Calculated properties

| Formula | Space group | Theory | Result |
|---|---|---|---|
| monoclinic C15H12BrN3O | No. 4 | r2SCAN+rVV10 | average net Bader charge per C atom 0.06 e; average net Bader charge per H atom 0.07 e; average net Bader charge per O atom -1.18 e; average net Bader charge per N atom -0.14 e; average net Bader charge per Br atom -0.11 e |
| monoclinic InF4 | No. 12 | r2SCAN+rVV10 | average net Bader charge per In atom 2.19 e; average net Bader charge per F atom -0.55 e |